DFT results

According to SG4, monoclinic BrCClN2Pb2 (Cm, #8) has a volume per atom of 22.0 A^3/atom.
At the DFT-PBEsol level, rhombohedral magnesium hafnate (R-3, #148) shows a volume per atom of 11.4 A^3/atom.